We ran r2SCAN+rVV10 on ZrSnS2Se2 (C2/m) and found that its average distance from the Zr site to its 6 nearest neighbors is 2.657 Å. We ran r2SCAN+D3(BJ) on Zr4Se5S3 (Pm) and found that its average distance from the Zr site to its 6 nearest neighbors is 2.642 Å. When Zr5CrN6 (C2/m) is calculated with r2SCAN (remark: not the ground state), the average distance from the Zr site to its 6 nearest neighbors is 2.283 Å.